{"formula": "3-atom In cluster on TiN(111) terminated by a complete NH layer at the positions of the next N layer", "case": "lowest-energy 2D structure, lying flat", "xc": "r2SCAN+rVV10", "remark": "an idealized termination", "shortest In-In distance within the cluster [Å]": 3.23, "shortest distance to a surface N atom [Å]": 2.33, "net Bader charge on the cluster [e]": 1.92, "net Hirshfeld spin moment on the cluster [μB]": 0.0, "adhesion energy against the free cluster frozen in this shape (positive if bound) [eV]": 2.78}
{"formula": "a 5-atom In cluster on Rh(111)", "case": "lowest heaped or upright form", "xc": "PBEsol", "shortest In-In distance within the cluster [Å]": 3.09, "shortest distance to a surface Rh atom [Å]": 2.60, "net Bader charge on the cluster [e]": 1.46, "net Hirshfeld spin moment on the cluster [μB]": 0.0, "adhesion energy against the free cluster frozen in this shape (positive if bound) [eV]": 10.59}